At the DFT-LDA level, an SnS-type monolayer of SnTe (at -2% biaxial strain, in a form that is relaxed from a start with the two planes slid opposite ways, and the metals close together between the chalcogens, on the polar form's lattice) (remark: not checked against measurements; it has no polar well) shows a total-energy difference E − E(polar) of 208.13 meV per 4-atom cell.